Calculations on Sr4GeTe5 (I4) with r2SCAN+rVV10 yield a K0 of 36 GPa.
Calculations on Fr2KPdF6 (I4/mmm, tetragonal) with DFT (r2SCAN) yield an effective mass of electrons in the (001) plane of 26 m_0.
With DFT (r2SCAN), we obtain for Pd8In2S (Immm, orthorhombic) an average volume per atom of 16.0 A^3/atom.
Calculations on Rb2OsO2F4 (C2/m, monoclinic) with DFT (r2SCAN) yield a nearest-neighbour Os–O distance of 1.74 Å, a nearest-neighbour Os–F distance of 1.98 Å and a nearest-neighbour Rb–F distance of 2.95 Å.
Calculations on CaPdAgZn (R3m) with DFT (r2SCAN) yield a bare intraband plasma frequency ħω_p of 6.32 eV, a lowest bare plasma energy over all polarisations of 4.86 eV, a lowest plasmon energy of 7.02 eV, a plasmonic FOM (−Re ε/Im ε) at 633 nm of 1.9, a solar absorptivity of the opaque material of 27 % and a VLT (10 nm film) of 56 %.
Calculations on RbScHBP2O9 (P-1, triclinic) with DFT (r2SCAN) yield a ∂Eg/∂p of 60.2 meV/GPa, a theoretical volume deformation potential of the band gap aV of -3.39 eV, a theoretical derivative of the smallest direct gap with respect to ln V of -3.64 eV and a bulk modulus of 56.3 GPa.
Calculations on Ti2O (Pnnm) with DFT (r2SCAN) yield an E_form of -1.99 eV atom⁻¹.
Calculations on Ti6CSb2 (I4/mmm, tetragonal) with DFT (r2SCAN) yield a density of electronic states at εF of 0.64 per eV per atom.
With DFT (r2SCAN), we obtain for Sc5AgAl4 (P4/mmm, tetragonal) (remark: metallic, and in good metals electrons carry most of the heat) a B/G ratio of 2.04, a compressional wave velocity of 6.04 km s⁻¹, a transverse elastic wave velocity vt of 3.29 km s⁻¹, a mean sound speed of 3.67 km s⁻¹, a θ_Debye of 407 K and an amorphous limit of the lattice thermal conductivity of 0.97 W m-1 K-1.
With DFT (r2SCAN), we obtain for Mg5ZrRh6 (Cmmm, orthorhombic) a mean Bader effective charge QB of Mg of 1.58 e, a mean Bader effective charge QB of Zr of 1.63 e and a mean Bader effective charge QB of Rh of -1.59 e.
With DFT (r2SCAN), we obtain for MnPd2Au (P4/mmm, tetragonal) an electric field gradient Vzz at Mn of -0.34 ×10²¹ V/m², a ηQ(Mn) of 0.00, an absolute value of eQV_zz/h at the manganese nucleus of 2.74 MHz, a highest Mn NQR frequency of 0.823 MHz, an electric field gradient Vzz at Pd of -4.35 ×10²¹ V/m² and a ηQ(Pd) of 0.11.
With DFT (r2SCAN), we obtain for Ti2Al (Pnma) an average atomic basin volume of titanium from Bader analysis of 14.3 Å³ and an average atomic basin volume of aluminum from Bader analysis of 21.3 Å³.